compound & system & theory & remark & orders of magnitude by which uptake on W(110) is faster than on Si₃N₄ at 250 °C & orders of magnitude by which uptake on W(110) is faster than on Si₃N₄ at 400 °C \\
\hline
bare W(110) versus amorphous Si₃N₄ with 4.3 NH₂ and 4.3 NH per nm² & initial uptake of MoCl5 after the inhibitor N,N-dimethylaniline (100 Pa; a full layer wherever it stays), precursor at 10 Pa & transition-state theory on r2SCAN+rVV10 (no better than guessing on published processes) & this method missed its lab check on sticking probabilities; first steps on ideal surfaces, not a film's selectivity; one patch of a glass that a learned potential made; the slab has a lower form; this approach missed its lab check on selectivity; uptake on Si3N4 may be too high; uptake on W(110) may be too high & 0.0 & 0.1 \\